Simulation summary

## OH-terminated amorphous InGaZnO$_{4}$ (6.9 OH nm⁻²), band of the Si-O stretch of OH bonded to Si (mixed with the Si-O stretch of O bonded to Ga and Si; one mode per cell) at the reacting site after the step O-Si(SiCl3)Cl2* + H2O → O-Si(SiCl3)Cl(OH)* + HCl (earlier: Si2Cl6 binds at O-H and loses Cl as HCl; SiCl3 = trichlorosilyl), A$_{cell}$ = 1.2 nm²
rev-vdW-DF2 results
remark: such values missed their lab check in r2SCAN+rVV10; one small patch, and a learned potential made the glass; the product may have lower forms
ν̃_harm: 898 cm-1

## additional O atom in a-Ta$_{50}$Si$_{20}$N$_{30}$, one cell, ground-state site, nearby Ta at 2.14, 2.17, 2.18 and 2.19 Å
r²SCAN results
remark: a most stable site has a host atom moved to another place, and a lower one may have been missed; a learned potential made the glass
oxygen vibrational wavenumber in the fixed host (lowest of three modes): 328 cm-1
rigid-host ν$_{vib}$(O) for the middle of the three modes: 362 cm-1
frequency of the highest of three localized O vibrations with the host held fixed: 492 cm-1

## α-Al$_{2}$O$_{3}$, silicon incorporated on the aluminum sublattice adjacent to silicon incorporated on the aluminum sublattice (SiAl–SiAl), charge +1, spin 1/2, about C1 symmetry, nucleus: O with 3 Al at 1.80 to 1.91 Å, 2.3 Å from the atom with the most spin
HSE06 results
remark: this charge is never the stable one
isotropic ¹⁷O hyperfine constant A$_{iso}$: -93.2 MHz
¹⁷O dipolar hyperfine coupling T (A∥ = a$_{iso}$ + 2T): -11.6 MHz
e²qQ/h for ¹⁷O: 2.24 MHz
nuclear quadrupole coupling asymmetry η: 0.74
site spin magnetisation (Voronoi-cell integration): 0.083 electrons
integrated s spin density inside the atomic PAW sphere: 0.010 electrons

## α-cristobalite SiO2(101) with 4.9 single silanols per nm², band of the symmetric N-C stretch of CH3 bonded to N (3 modes per cell) at the reacting site before the step O-Mo(NMe2)3* → O-MoH(NMe2)2* + MeN=CH2 (earlier: Mo(NMe2)4 binds at O-H and loses NMe2 as HNMe2), 1.6 nm² cell
GGA-PBEsol results
remark: not checked against measurements; rough, from few k-points
in-plane infrared intensity I$_{x}$ + I$_{y}$ per cell: 160 km/mol

## C [Fd-3m], B on C's site next to interstitial C, charge 0, spin 1/2, about Cs symmetry, nucleus: C with 3 C at 1.53 to 1.55 Å and 1 B at 1.57 Å, 2.29 Å from the atom with the most spin, mean of 2 alike
DD-PBE0 on HSE06 geometries results
isotropic ¹³C hyperfine coupling constant: 33.0 MHz
¹³C anisotropic hyperfine parameter b (A∥ = a + 2b): 3.84 MHz
site spin magnetisation (Voronoi-cell integration): 0.033 electrons

## amorphous indium gallium zinc oxide with an atomic ratio of In:Ga:Zn = 1:2:1, In atom (bonded to 5 O; 2.63 Å from the defect) at interstitial H (charge -1; as a hydroxyl; nearest metals In at 2.6 Å, In at 2.6 Å, Ga at 2.7 Å, Ga at 2.8 Å and Ga at 3.0 Å)
HSE06 on r2SCAN geometries results
remark: such values missed their lab check, which had only other elements; a learned potential made the glass; metals trap two of the electrons, and in HSE06 such forms are almost never as stable as charge +1; includes a lasting rearrangement of the glass
nuclear quadrupole interaction constant C_Q(¹¹⁵In): 383 MHz

## amorphous TiSi2O6, one CO molecule, at one cell's bottleneck, in a ring of 3 Ti, 4 Si and 7 O atoms, centred 1.93 Å from the nearest atom of the undisturbed glass, closest contact C to O 2.40 Å
rev-vdW-DF2 on r2SCAN+rVV10 geometries results
remark: not checked against measurements; a learned potential made the glass
bottleneck energy of the easiest permeation path through the glass, relative to the permeant in vacuum: 0.86 eV
diffusion activation energy E$_{D}$ (maximum along the most favourable pathway through the glass, measured from the most stable site): 1.22 eV

## Fe on Ga's site with added H near the interface of SiO2 on the polar faces of GaN, 3.2 Å into the GaN from interface 1, the Ga face, (0001), of GaN against SiO2
HSE06 results
remark: one site in one model; one charge is only metastable; its depth differs with its charge; not checked against measurements
0/-1 trap level above the GaN valence band edge: 3.29 eV

## reaction PtO(MeCp)* → PtO* + (MeCp)* on Pt(111)
optB88-vdW//rev-vdW-DF2 results
remark: the same calculation in rev-vdW-DF2 missed its lab check; an adsorbate's ring lies on the surface, and has nearly left its metal; the barrier may be far too high, as the path may not begin at the reactant's lowest pose
reaction barrier measured from the adsorbed reactant: 0.64 eV

## m-ZrO$_{2}$, platinum incorporated on the zirconium sublattice (PtZr), charge +2, spin 1, about C1 symmetry, nucleus: O with 1 Pt at 1.96 Å and 2 Zr at 2.36 to 2.42 Å, with the most spin
PBEsol on HSE06 geometries results
remark: a lower, rearranged state exists
isotropic ¹⁷O hyperfine constant A$_{iso}$: -9.88 MHz
¹⁷O dipolar hyperfine coupling T (A∥ = a$_{iso}$ + 2T): -33.1 MHz
e²qQ/h for ¹⁷O: 7.84 MHz
site spin magnetisation (Voronoi-cell integration): 0.471 electrons

## Si$_{42}$C$_{10}$O$_{64}$ model of amorphous silicon oxycarbide containing 9 at.% carbon and no hydrogen, reaction Si-O + HBr → Si-Br + H-O of one molecule with one Si-O bond, attack at the Si of one SiO3C1 unit, 1.66 Å bond taken as typical, leaving O shared by 2 Si with a bridging angle of 129°
r2SCAN+rVV10 results
remark: not checked against measurements; the glass is a bond-switching model
pre-reactive complex energy relative to the separated reactants (free molecule and empty glass): -0.40 eV

## bare rutile TiO2(110), reaction Ti* + TaF5(g) → [1 Ta in Ti's place, with 1 F adsorbed]* + TiF4(g) at a top Ti atom (originally bonded to 5 O), 1.15 nm² cell
r2SCAN+rVV10 results
remark: not checked against measurements; sensitive to the slab's thickness
reaction energy ΔE of the surface conversion: -0.75 eV

## hydroxylated monoclinic HfO2(-111), with 2.3 terminal OH and 2.3 bridging OH per nm², band of the bend of OH bonded to Hf (one mode per cell) at the reacting site before the step O-H* + MoOCl4 → O-MoOCl3* + HCl, 1.3 nm² cell
GGA-PBEsol results
remark: such values missed their lab check in r2SCAN+rVV10; other bonds also changed, which the equation doesn't show
ν̃_harm: 689 cm-1

## MgO [Fm-3m], Li on Mg's site next to Na on Mg's site, charge 0, spin 1, about C2v symmetry, nucleus: Na with 6 O at 2.20 to 2.27 Å, part of the defect, 2.27 Å from the atom with the most spin
HSE06 results
remark: HSE06, which gave the structure, may spread the hole too far; the isotropic part lacks core polarization
smallest-magnitude principal value of the ²³Na hyperfine tensor: -2.11 MHz
A(²³Na) principal component of intermediate magnitude: -3.18 MHz
largest-magnitude principal value of the ²³Na hyperfine tensor: -5.84 MHz

## hexagonal La$_{2}$O$_{3}$ [P$\bar{3}$m1], aluminum incorporated on the lanthanum sublattice adjacent to nitrogen incorporated on the oxygen sublattice (AlLa–NO), charge 0, spin 1/2, on the O site with 6 La at a mean 2.73 Å, about Cs symmetry, nucleus: N with 5 La at 2.43 to 2.75 Å, part of the defect and with the most spin
HSE06 results
remark: this charge is never the stable one
smallest-magnitude principal value of the ¹⁴N hyperfine tensor: -20.0 MHz
intermediate-magnitude principal value of the ¹⁴N hyperfine tensor: -20.3 MHz
¹⁴N HFC tensor principal value of greatest magnitude: 90.1 MHz
part of the ¹⁴N hyperfine constant a$_{iso}$ due to core-electron spin polarization: -38.5 MHz

## dimerized Si(100)-(2×1) with one terminal Si-H bond per dimer atom, etch step H(g) → H (on the site's neighbour Si), with none of the surface's bonds parted, though Si-Si is stretched to 2.9 Å (the first reaction of H• near the C-Si back bond of (*Si)2(*SiH)CH; C in place of the reacting Si atom), 1.18 nm² slab model
r2SCAN+rVV10 results
remark: its k-points omit Γ, so the gap may be too wide
calculated thin-slab bandgap (before the etch step, surface states included): 1.65 eV
calculated HOMO–LUMO gap of the thin slab with the reaction products adsorbed, including surface states: 0.63 eV